Calculated properties

At the r²SCAN level, the (010) surface of Ac2MgGeO6 (Cmc21) shows a surface energy γ of 0.85 J/m2.

At the r²SCAN level, a (113) slab of Ta$_{3}$BeB$_{5}$ (Amm2, #38) shows a surface energy γ of 2.22 J/m2.

At the r²SCAN+D4 level, a (10$\bar{1}$0) slab of GeSi$_{4}$H$_{2}$ (P$\bar{3}$m1, #164) shows a surface energy γ of 1.14 J/m2.

According to GGA-PBEsol, a (10$\bar{1}$0) slab of La$_{3}$Mg$_{3}$Ni$_{2}$Zn (P$\bar{6}$2m, #189) (spin polarisation off) has a surface energy γ of 0.98 J/m2.

At the r²SCAN level, a (11$\bar{2}$5) slab of ScW$_{3}$N$_{6}$ (P6$_{3}$/mcm, #193) shows a surface energy γ of 1.05 J/m2.

At the r²SCAN level, a (107) slab of Ag$_{4}$Zn$_{3}$ (I4/mmm, #139) shows a surface energy γ of 0.92 J/m2.

According to r²SCAN, a (30$\bar{3}$1) slab of CaCu5-type YCu$_{5}$ (P6/mmm, #191) has a surface energy γ of 1.57 J/m2.

At the GGA-PBEsol level, a (110) slab of Ti$_{4}$Ge$_{3}$ (I$\bar{4}$3d, #220) shows a surface energy γ of 2.11 J/m2.

At the r²SCAN level, the (0001) surface of SrHf2TiN4 (R-3m) shows a surface energy γ of 1.15 J/m2.

According to r²SCAN, a (10$\bar{1}$2) slab of ReAu$_{11}$Bi$_{6}$Sb$_{12}$Te$_{6}$ (P$\bar{3}$, #147) has a surface energy γ of 0.45 J/m2.

At the r²SCAN+rVV10 level, a (211) slab of Cs$_{2}$AuH$_{2}$ (P2$_{1}$/m, #11) (remark: perhaps lowered by a distortion) shows a surface energy γ of 0.22 J/m2.

According to r²SCAN, the (103) surface of AgMg2AlS4 (I-4) has a surface energy γ of 0.71 J/m2.